Simulation summary

clean β-Si₃N₄(0001) surface, surface Si atom (bonded to 3 N, and to C of the adsorbate; 0.3 Å below the adsorbate-free surface's top heavy atom) beside the adsorbed product of the step SiMe3(NMe2) → SiMe3* + NMe2*, coverage 0.67 per nm² by r2SCAN+rVV10 (remark: the surface is metastable, as it has a lower form; the product may have lower forms) => shortest bond length Si-N 1.61 Å, longest bond length Si-N 1.78 Å, bond length Si-C (to the adsorbate) 2.18 Å